Q: What does r²SCAN+rVV10 give for Fe_5/1T-HfS$_{2}$ (monolayer) (lowest-energy structure lying parallel to the surface) (remark: the flat form isn't level)?
A: The shortest Fe-Fe distance within the cluster is 2.37 Å, the shortest distance to a surface S atom is 2.13 Å, the net Bader charge on the cluster is 1.90 e, the net Hirshfeld spin moment on the cluster is 13.2 μB and the adhesion energy against the free cluster frozen in this shape (positive if bound) is 8.48 eV.